| Crystal | Space group | Case | Method | Remark | Result |
|---|---|---|---|---|---|
| Cd₄MgSeTe₄(010) surface | Cm, monoclinic | 9.1 Å thick film | HSE06 hybrid DFT | - | average nearest-neighbor distance ⟨d_NN⟩ 2.711 angstrom; slab thickness between the outermost nuclei 7.413 angstrom; minimum interatomic distance 2.599 angstrom |
| Pd₄PtMg(010) surface | Cmmm, orthorhombic | 5.8 Å thick film | PBEsol+DMFT | - | maximum PM-phase persistent d-shell moment 0.080 μB; largest instantaneous d-shell magnetic moment 0.652 μB; quasiparticle mass enhancement 1.089 |
| Sn₄S₅Te₃ | Pm, monoclinic | neutral missing Sn atom (site 2 of 4), supercell of 24 atoms | r2SCAN meta-GGA | - | DOS within ~0.4 eV of E_F 0.158 states/eV per atom |
| Zn₆Zr₅Y(001) surface | Immm, orthorhombic | 14.1 Å thick film | PET-MAD-S 1.6 (machine-learned potential) | - | surface energy γ 1.84 J/m² |
| Ru₃W(100) surface | I4/mmm, tetragonal | 9.5 Å thick film | r2SCAN+SOC | - | calculated bandgap 0.00 eV |
| Y₈BTe₄S₃ | R-3m, rhombohedral | neutral missing Y atom (6-fold site), 32-atom supercell, elemental reference states | HSE06 hybrid DFT | doubtful: it includes the strain energy of another functional's geometry | defect formation energy 2.67 eV |
| GaIn₂Ba(010) surface | Amm2, orthorhombic | 12.6 Å thick film | DFT (PBEsol) | - | surface energy γ 0.51 J/m² |
| MoWS₃Se | Cm, monoclinic | ultrathin sheet, 1-layer | EV93 | doubtful | ionization potential (IP) 5.46 eV |